DFT results

With r2SCAN meta-GGA, we obtain for Ba2NiCu3Si2 in P3m1 a closest Ni–Si contact distance of 2.39 angstrom, a closest Cu–Si contact distance of 2.40 angstrom, a closest Ba–Ni contact distance of 3.08 angstrom and a closest Ba–Cu contact distance of 3.11 angstrom.
Calculations on LiYIn₂Cl₆ in P2₁/c with r2SCAN+rVV10 yield a closest Li–Cl contact distance of 2.55 angstrom, a closest Y–Cl contact distance of 2.62 angstrom and a closest In–Cl contact distance of 3.17 angstrom.
With r2SCAN+rVV10, we obtain for La₃AuN in Cmcm a closest La–N contact distance of 2.53 angstrom and a closest La–Au contact distance of 3.03 angstrom.
With r2SCAN+rVV10, we obtain for RuOBrCl in Imm2 a closest Ru–O contact distance of 1.84 angstrom, a closest Ru–Cl contact distance of 2.42 angstrom and a closest Ru–Br contact distance of 2.51 angstrom.
With r2SCAN meta-GGA, we obtain for NaCeMnS₃ in Pnma a closest Mn–S contact distance of 2.34 angstrom, a closest Ce–S contact distance of 2.86 angstrom and a closest Na–S contact distance of 2.89 angstrom.
Calculations on Ca5PtAu4 in P4/mmm with r2SCAN meta-GGA yield a closest Ca–Pt contact distance of 3.03 angstrom and a closest Ca–Au contact distance of 3.11 angstrom.
With r2SCAN+rVV10, we obtain for C12H8Br2CoN4 in Pnnm a closest C–H contact distance of 1.08 angstrom, a closest C–N contact distance of 1.16 angstrom, a smallest carbon–carbon separation d_min of 1.38 angstrom, a closest Co–N contact distance of 2.12 angstrom and a closest Co–Br contact distance of 2.59 angstrom.
Calculations on C₂₂H₃₆CoN₆O₁₂ in P1̄ with r2SCAN+rVV10 yield a closest H–O contact distance of 0.97 angstrom, a closest N–H contact distance of 1.05 angstrom, a closest H–C contact distance of 1.09 angstrom, a closest C–O contact distance of 1.24 angstrom, a closest N–C contact distance of 1.33 angstrom and a closest N–Co contact distance of 2.06 angstrom.